DFT results

r2SCAN gives an ordered alloy formed by replacing 1 out of every 16 Si atoms with Be in silicon (Fd-3m, no. 227) (neutral Si15Be supercell, space group F-43m, uniaxial tension along [111], all other stress components relaxed) a transverse strain along [1-10] at 1% tensile strain of -0.2 %, a transverse strain along [1-10] at 2.5% tensile strain of -0.6 %, a transverse strain along [1-10] at 5% tensile strain of -1.3 %, a transverse strain along [1-10] at 7.5% tensile strain of -1.8 %, a transverse strain along [1-10] at 10% tensile strain of -2.1 % and a transverse strain along [1-10] at 12.5% tensile strain of -2.4 %.